Calculated properties

According to r2SCAN, manganese substituting for cobalt at the coincidence interface between Si-terminated CoSi2(111) and N-terminated WC-type TaN(0001) (1 solute per 0.86 nm², 7:12 surface unit cell match, twist angle 10.9°, TaN strain -2.2% and -2.2%) (remark: not checked against measurements; an idealized interface, with no sites tried inside the TaN; a lower structure may exist; the clean interface may be only metastable; the solute relaxes over 1 Å off that site) has an E_seg,min (from a substitutional site in bulk CoSi2, negative if bound) of -1.20 eV.
According to r2SCAN, substitutional Cl on the Si site at the Si-terminated CoSi2(111)/Ru(0001) coincidence interface (Si-site substitution (most open site), one solute atom every 0.86 nm², 7:13 lattice match of surface cells, rotated 5.2°, Ru under 2% and 2% strain) (remark: not checked against measurements; an idealized interface, with no sites tried inside the Ru) has a segregation energy relative to a substitutional site in bulk CoSi2 (negative = favorable segregation) of -0.27 eV.